First-principles data

interstitial B at the metastable form of the coincidence interface of Si-terminated NiSi2(111) with O-terminated α-quartz SiO2(0001), one solute atom per 0.88 nm², matched at 7:4 surface cells, rotated by 19.1°, SiO2 strained by 2.4% and 2.4%
functional: r2SCAN
remark: not checked against measurements; an idealized interface, with no sites tried inside the SiO2; the partner has distorted; the clean interface may be only metastable; the conductor would break within itself first; the fracture surfaces are metastable; the bare oxygen-rich face may have a lower form
interstitial-solute segregation energy to the NiSi2 fracture surface from bulk NiSi2 (negative for favorable segregation): -3.61 eV